Computed values

[DFT (r2SCAN)] Pd4AuBi [C2/m]: shear modulus = 29 GPa, Young's modulus = 82 GPa
[r2SCAN+rVV10] AgGa₃As₂Se₂ [P4̄m2, no. 115]: shear modulus = 27 GPa, Young's modulus = 72 GPa